Computed values

Q: What does r2SCAN meta-GGA give for an oxygen self-interstitial (O(i)) in ferroelectric orthorhombic HfO2 (ground-state configuration in each charge state) (remark: not checked against measurements)?
A: The relaxation volume (charge -2, Fermi level at the valence band top) is 7.8 Å³, the relaxation volume (charge -2, Fermi level at the conduction band bottom) is 4.3 Å³, the slope of the formation energy with tensile biaxial strain in the (001) plane (charge -2, Fermi level at the valence band top) is -18 meV/% and the slope of the formation energy with tensile strain under uniaxial stress along [100] (charge -2, Fermi level at the valence band top) is 30 meV/%.

Task: estimate the ωB97M-V//PBE0-D3(BJ) result for the gas-phase reaction Bi(NHMe)3 → Bi(NHMe)2 + NHMe (remark: not checked against measurements).
Answer: bond dissociation enthalpy at 298 K 211.8 kJ/mol, Gibbs energy of reaction at 298 K and 1 bar 158 kJ/mol, Gibbs energy of reaction at 500 K and 1 bar 121 kJ/mol and Gibbs energy of reaction at 700 K and 1 bar 84 kJ/mol

Task: estimate the ωB97X-D3(BJ) result for gaseous LaCl3(PH3)⁺ (doublet, cation of: trichloro(phosphine)lanthanum).
Answer: zero-point energy 0.851 eV, lowest harmonic wavenumber 42 cm-1 and highest harmonic wavenumber 2583 cm-1

Q: What does ωB97M-V//ωB97X-D3(BJ) give for the gas-phase dissociation Hf(MeCp)(NMe2)2 → Hf(MeCp)(NMe2) + NMe2 (remark: not checked against measurements; a ground state's spin is unsure; spin-contaminated)?
A: The bond dissociation energy at 0 K is 3.88 eV.

Q: What does HSE06 on r²SCAN+rVV10 geometries give for zinc blende AlN co-doped with 4.17% Sr and 4.17% Sn on the cation sites (cell and ions relaxed to zero stress, single Al44Sr2Sn2N48 SQS cell) (remark: this method missed its lab check)?
A: The calculated band gap (counting any defect levels) is 3.0 eV.

Task: estimate the r2SCAN meta-GGA result for a single interstitial La atom in a-Ta2N (inserted into the largest voids, then relaxed, average over sites) (remark: this method missed its lab check; a learned potential made the glass; other atoms move most in some hops; the glass settled further at some sites; single hops understate the barrier to diffusion).
Answer: barrier of the easiest single hop 2.06 eV and solution energy at the easiest hop's saddle (against bulk La) 3.22 eV

Task: estimate the PBEsol on HSE06 geometries result for an oxygen–chlorine defect pair (O(i)–Cl(C)) in 4H-SiC [P6_3mc, #186] (4H polytype, charge 0, spin 1/2, on the quasi-cubic site of C, about Cs symmetry, nucleus: C with 4 Si at 1.87 to 1.89 Å, 4.34 Å from the atom with the most spin, mean of 2 alike).
Answer: isotropic ¹³C hyperfine coupling a 34.1 MHz, axial ¹³C hyperfine coupling b (A∥ = a + 2b) 0.94 MHz and net spin on the atom (in its Voronoi cell) 0.014 electrons

Q: What does RPBE give for Y on Ni's site at the 1/2⟨110⟩ edge dislocation in Ni [Fm-3m, #225] (b = 1/2⟨110⟩, line direction ⟨112⟩, slip plane (111), defect spacing of 8.7 Å along the line)?
A: The distance from Y to its nearest atom (at the core) is 2.71 Å, the Löwdin charge of Y (at the core) is -0.31 e, the Hirshfeld moment of Y (at the core) is 0.16 μB, the distance of its best site from the core's centre is 2.8 Å and the excess Voronoi volume of its best site in the clean core is 4.4 %.